Calculated properties

Crystal  Symmetry  Theory  Calculated largest gap near EF [eV]  Calculated energy separation between the highest filled and lowest empty states [eV]
CsScHgF6  P312  DSH  9.269  9.269